Calculated properties

amorphous InGaZnO4 (cooled at 270 K/ps), O atom (bonded to 1 In, 1 Ga and 2 Zn; 3.36 Å from the defect) (the lower in shift of 2 such) at an O vacancy (charge 0; the missing O was bonded to 2 In and 1 Zn; nearest metals Zn at 1.7 Å, In at 1.9 Å, In at 2.4 Å, Zn at 2.9 Å and Zn at 3.1 Å); r2SCAN (remark: not checked against measurements; a learned potential made the glass; with the core hole its sign may differ); O 1s XPS binding energy shift (initial-state approximation) referenced to the mean of all O sites in the defect-free film 0.15 eV; O 1s BE shift (initial state only, same atom, defective minus pristine) 0.23 eV